Simulation summary

Crystal, Space group, Case, Theory, Remark, Result, experiment
CuIr, Pm-3m, -, revTPSS, -, net magnetic moment μ 0.41 μ_B/atom, -
C8MoSi6Ti, R3m, at 5 gigapascals, r2SCAN, -, average DOS within approximately ±0.4 eV of the Fermi level 0.136 states/eV per atom, -
Al4AsInPSb3, P1, "P1 configuration, 80% heteroatomic pairs", HSE06, -, ΔH_f -0.37 eV/atom, -
Ba4Pt, Pm-3m, -, LDA, -, V/N 44.6 Å³/atom, -
HfP2Sb2Zr3, P3m1, "-1.5% (10-10) biaxial strain, out-of-plane dimension fixed", r2SCAN, -, mean distance to the closest neighbouring atom 2.655 Å; smallest first-neighbour distance of phosphorus 2.554 Å; maximum first-shell bond length around phosphorus 2.596 Å, -
Fe4Pd3Pt, I4/mmm, -, PBEsol, -, density ρ 11.58 g/cm3; mean distance to the closest neighbouring atom 2.643 Å; lattice parameter along the a axis 3.777 Å; unit cell dimension c 14.83 Å; Fe-site bond length averaged over the 12 nearest neighbours 2.655 Å, -
CoCu10Ru, Pm, -, HSE06, -, average DOS within approximately ±0.4 eV of the Fermi level 0.300 states/eV per atom; degree of spin polarisation around E_F -7.25 %, -
FeNiRh2Zr8, P4212, (001) in-plane biaxial strain of -2.25%, r2SCAN, -, strain perpendicular to the (001) plane 2.216 %, -
GeSc6Se2Te3, C2/m, -, HSE06, -, V/N 22.8 Å³/atom, -
Ag4CaP2, Cmmm, -, MS2, doubtful: it includes the strain energy of another functional's geometry, ΔH_f -0.27 eV/atom, -
Pb4SSe2Te, Cmme, -, PET-MAD-S 1.6 (machine-learned potential), -, V/N 30.3 Å³/atom, -
Ge2In2O7, P43212, -, HSE06, -, calculated E_g^dir 3.689 eV, Ge2In2O7 (C2/m): band gap = 4.43 eV
PdSn3Bi3, I4mm, -, OFR2, -, average DOS within approximately ±0.2 eV of the Fermi level 0.558 states/eV per atom, -
Co2FeIr2MnPb2, P-4m2, -, PET-OMat-S (machine-learned potential), -, "second-order elastic constant C44 57.30 GPa; Poisson's ratio (Voigt–Reuss–Hill average) 0.399; v_L (polycrystal) 3.724 km s⁻¹; speed of sound (shear waves, polycrystal) 1.530 km s⁻¹; Debye temperature from elastic wave velocities 205.9 K", -
FeNSmTi2, P4/mmm, at 3 gigapascals, PBEsol, -, average DOS within approximately ±0.2 eV of the Fermi level 2.523 states/eV per atom; degree of spin polarisation around E_F 50.82 %; largest local spin magnetic moment μ_spin 5.145 Bohr magnetons, -
AlC2InV4, P-6m2, -, PBEsol, -, V/N 12.4 Å³/atom, -
Ag2BRh4Sc2, I4/mmm, -, HSE06, -, calculated energy gap 0.00 eV, -
CrPt4, P-1, (100) in-plane biaxial strain of -3.6%, PBEsol, -, net magnetic moment μ 0.00 μ_B/atom, -
NpP2, P4/nmm, -, PBEsol, -, average DOS within approximately ±0.2 eV of the Fermi level 1.905 states/eV per atom; degree of spin polarisation around E_F 78.29 %; largest local spin magnetic moment μ_spin 2.427 Bohr magnetons, -
SSi, Cmc21, uniaxially strained by +0.75% along [100], LDA, -, E(ε) − E(0) 0.605 meV atom⁻¹; longitudinal stress in uniaxial tension (+) or compression (−) 1.252 GPa, -
Cs2F6KTi, Fm-3m, -, r2SCAN, -, degree of spin polarisation around E_F 100 %; largest local spin magnetic moment μ_spin 0.904 Bohr magnetons, -
Fe7Mn3, P3m1, "+4.5% shear, axes [0001] and [11-20]", PBEsol, -, average DOS within approximately ±0.2 eV of the Fermi level 1.238 states/eV per atom; E(ε) − E(0) 11.11 meV atom⁻¹; shear stress σ_s 7.876 GPa, -
Rh2Pd3, R-3m, -, mBEEF, -, average DOS within approximately ±0.2 eV of the Fermi level 1.571 states/eV per atom, -
AsY2, P4/nmm, -, rMS-RPBEl, -, average DOS within approximately ±0.2 eV of the Fermi level 0.694 states/eV per atom, -